DFT results

Calculations on Ni3CoSe6 (R3) with DFT (r2SCAN) yield a mean Bader basin volume (Ni) of 10.8 Å³, a mean Bader basin volume (Co) of 10.5 Å³ and a mean Bader basin volume (Se) of 21.6 Å³. Calculations on B2GaRu5Ta2 (P4/mbm) with DFT (r2SCAN) yield a mean Bader basin volume (Ta) of 12.8 Å³, a mean Bader basin volume (Ru) of 15.3 Å³, a mean Bader basin volume (Ga) of 11.2 Å³ and a mean Bader basin volume (B) of 7.1 Å³. Calculations on Au2Ca2Ga (C2/m) with DFT (r2SCAN) yield a mean Bader basin volume (Ca) of 14.7 Å³, a mean Bader basin volume (Au) of 33.6 Å³ and a mean Bader basin volume (Ga) of 19.7 Å³. With r²SCAN+rVV10, we obtain for Ag2HgSSnTe3 (Cm) a mean Bader basin volume (Ag) of 24.2 Å³, a mean Bader basin volume (Hg) of 28.9 Å³, a mean Bader basin volume (Sn) of 24.5 Å³, a mean Bader basin volume (Te) of 38.5 Å³ and a mean Bader basin volume (S) of 27.7 Å³. With DFT (r2SCAN), we obtain for AgAl2AsO6 (C2/c) a mean Bader basin volume (Ag) of 19.8 Å³, a mean Bader basin volume (Al) of 3.4 Å³, a mean Bader basin volume (As) of 7.6 Å³ and a mean Bader basin volume (O) of 15.3 Å³. Calculations on LiInSnO4 (Imma) with DFT (r2SCAN) yield a mean Bader basin volume (Li) of 3.7 Å³, a mean Bader basin volume (In) of 11.7 Å³, a mean Bader basin volume (Sn) of 10.1 Å³ and a mean Bader basin volume (O) of 15.9 Å³. With DFT (r2SCAN), we obtain for CoGe4La2Ni3 (P-4m2) a mean Bader basin volume (La) of 20.4 Å³, a mean Bader basin volume (Co) of 14.2 Å³, a mean Bader basin volume (Ni) of 14.7 Å³ and a mean Bader basin volume (Ge) of 18.0 Å³. Calculations on BaLaRh2Sb2 (P-3m1) with r²SCAN+rVV10 yield a mean Bader basin volume (Ba) of 27.8 Å³, a mean Bader basin volume (La) of 22.2 Å³, a mean Bader basin volume (Rh) of 25.7 Å³ and a mean Bader basin volume (Sb) of 29.8 Å³. Calculations on NbPd6W (Pmm2) with DFT (r2SCAN) yield a mean Bader basin volume (Nb) of 12.7 Å³, a mean Bader basin volume (W) of 14.2 Å³ and a mean Bader basin volume (Pd) of 15.6 Å³. Calculations on Br5ClCs2Pu (Cm) with r²SCAN+U yield a mean Bader basin volume (Cs) of 40.5 Å³, a mean Bader basin volume (Pu) of 18.7 Å³, a mean Bader basin volume (Br) of 40.9 Å³ and a mean Bader basin volume (Cl) of 36.2 Å³. Calculations on Ag2Yb (I4/mmm) with DFT (r2SCAN) yield a mean Bader basin volume (Yb) of 16.6 Å³ and a mean Bader basin volume (Ag) of 23.6 Å³. Calculations on BaGeZn (P6_3/mmc) with DFT (r2SCAN) yield a mean Bader basin volume (Ba) of 28.7 Å³, a mean Bader basin volume (Zn) of 21.6 Å³ and a mean Bader basin volume (Ge) of 32.6 Å³. Calculations on Ca3Pt2Zn3 (Pnma) with DFT (r2SCAN) yield a mean Bader basin volume (Ca) of 14.8 Å³, a mean Bader basin volume (Pt) of 31.3 Å³ and a mean Bader basin volume (Zn) of 22.1 Å³. With DFT (r2SCAN), we obtain for BeMgP4Si2 (I-4) a mean Bader basin volume (Mg) of 6.3 Å³, a mean Bader basin volume (Be) of 2.5 Å³, a mean Bader basin volume (Si) of 9.0 Å³ and a mean Bader basin volume (P) of 30.8 Å³. With r²SCAN+U, we obtain for Ca2Fe7MnO24Sr6 (Cmm2) a mean Bader basin volume (Sr) of 14.9 Å³, a mean Bader basin volume (Ca) of 11.9 Å³, a mean Bader basin volume (Mn) of 6.6 Å³, a mean Bader basin volume (Fe) of 6.6 Å³ and a mean Bader basin volume (O) of 11.8 Å³. With DFT (r2SCAN), we obtain for Mo2CuGa5 (Cmmm) a mean Bader basin volume (Mo) of 16.3 Å³, a mean Bader basin volume (Cu) of 12.8 Å³ and a mean Bader basin volume (Ga) of 14.0 Å³. With DFT (r2SCAN), we obtain for Ti2NiP5 (Pnma) a mean Bader basin volume (Ti) of 9.3 Å³, a mean Bader basin volume (Ni) of 11.5 Å³ and a mean Bader basin volume (P) of 16.9 Å³. With DFT (r2SCAN), we obtain for Bi(SeO3)Cl (P212121) a mean Bader basin volume (Bi) of 19.4 Å³, a mean Bader basin volume (Se) of 16.2 Å³, a mean Bader basin volume (Cl) of 30.5 Å³ and a mean Bader basin volume (O) of 15.3 Å³. With DFT (r2SCAN), we obtain for PrPt (Cmcm) a mean Bader basin volume (Pr) of 20.5 Å³ and a mean Bader basin volume (Pt) of 28.8 Å³. Calculations on BCoTi (Pnma) with DFT (r2SCAN) yield a mean Bader basin volume (Ti) of 8.8 Å³, a mean Bader basin volume (Co) of 11.7 Å³ and a mean Bader basin volume (B) of 10.1 Å³. Calculations on Ni20P6Sc3 (Fm-3m) with DFT (r2SCAN) yield a mean Bader basin volume (Sc) of 10.1 Å³, a mean Bader basin volume (Ni) of 11.7 Å³ and a mean Bader basin volume (P) of 12.2 Å³. Calculations on Ba8IrPt2Au (Cmmm) with DFT (r2SCAN) yield a mean Bader basin volume (Ba) of 41.5 Å³, a mean Bader basin volume (Ir) of 48.9 Å³, a mean Bader basin volume (Pt) of 48.5 Å³ and a mean Bader basin volume (Au) of 52.2 Å³. With DFT (r2SCAN), we obtain for OSeZn2 (I-42d) a mean Bader basin volume (Zn) of 12.3 Å³, a mean Bader basin volume (O) of 13.6 Å³ and a mean Bader basin volume (Se) of 27.5 Å³. With DFT (r2SCAN), we obtain for Cl4Hg2K2O3S (P2_1/m) a mean Bader basin volume (K) of 21.1 Å³, a mean Bader basin volume (Hg) of 23.0 Å³, a mean Bader basin volume (O) of 18.4 Å³, a mean Bader basin volume (S) of 6.9 Å³ and a mean Bader basin volume (Cl) of 31.3 Å³.